Rh6Al2B (Fm-3m) by r²SCAN+SOC → mean atomic volume 13.2 Å^3/atom
TeSe2 (C2/m) by GW (G0W0@r²SCAN) → calculated lowest direct band-gap energy E_dir 1.101 eV